Computed values

[DFT (r2SCAN)] TiSi₂ (space group Fddd), P interstitial defect, another low site, P takes a site of Si and pushes that atom out, P next to 5 Ti and 8 Si, host Si displaced off the lattice sites, 0.04 Å from the nearest ideal Si site: d_min(P-Ti) = 2.50 Å, d_min(P-Si) = 2.52 Å
[DFT (r2SCAN)] Ti₂N (space group P4₂/mnm), P diffusing interstitially, at rest P takes a site of N and pushes that atom out, at the highest saddle for diffusion along [001], P next to 6 Ti and 2 N: d_min(P-Ti) = 2.19 Å, d_min(P-N) = 2.64 Å, distance between the P atom and the closest Ti site of the perfect lattice = 1.78 Å, jump length of P = 0.72 Å